DFT (PBEsol) predicts that CdZn3Se2Te2 [Pm] has a formation energy of -0.49 eV per atom. r²SCAN+rVV10 predicts that MnSbTe3 [C2/m, monoclinic] (remark: doubtful: it includes the strain energy of another functional's geometry) has a formation energy of -0.16 eV per atom. PW91 gives HfZr2N3 [I4/mmm] (remark: doubtful: it includes the strain energy of another functional's geometry) a formation energy of -1.80 eV per atom. PBE+U predicts that La3CoO6 [Cmc21, orthorhombic] has a formation energy of -3.26 eV per atom. PW91 predicts that MgCdZnO3 [P3m1, trigonal] (remark: doubtful: it includes the strain energy of another functional's geometry) has a formation energy of -1.69 eV per atom. DFT (PBE) predicts that MoWS2Se2 [P3m1, trigonal] (remark: doubtful: it includes the strain energy of another functional's geometry) has a formation energy of -0.73 eV per atom. SevenNet-0 (machine-learned potential) gives GeBi2SeTe3 [Imm2] a formation energy of -0.17 eV per atom. DFT (PBE) gives Zr3AlN [Cmcm, orthorhombic] a formation energy of -1.01 eV per atom. MACE-MPA-0 (machine-learned potential) gives LuPb2NbO6 [P4/mmm, tetragonal] a formation energy of -2.35 eV per atom. PBE+D3(BJ) predicts that NbSnS3Se [P3m1, trigonal] has a formation energy of -0.73 eV per atom. In experiments on ZrSiO4 (zircon, I41/amd), the formation enthalpy is -2023.8 kJ/mol, or -3.4959 eV/atom (298 K). MS2 gives ZrSiO4 [P4/nbm, tetragonal] (remark: doubtful: it includes the strain energy of another functional's geometry) a formation energy of -3.06 eV per atom. SevenNet-l3i5 (machine-learned potential) gives K2PbCdCl6 [P4/mmm, tetragonal] a formation energy of -1.45 eV per atom. WC predicts that W2CoPt [Pmm2, orthorhombic] (remark: doubtful: it includes the strain energy of another functional's geometry) has a formation energy of -0.09 eV per atom. DFT (r2SCAN) gives Cd2GeSiO6 [R3, rhombohedral] a formation energy of -1.92 eV per atom. PET-OMAD-S (machine-learned potential) predicts that GeBiSb3Te7 [P3m1, trigonal] (remark: doubtful: it includes the strain energy of another functional's geometry) has a formation energy of -0.12 eV per atom. AM05 gives InGaSTe [Fmmm, orthorhombic] (remark: doubtful: it includes the strain energy of another functional's geometry) a formation energy of -0.20 eV per atom.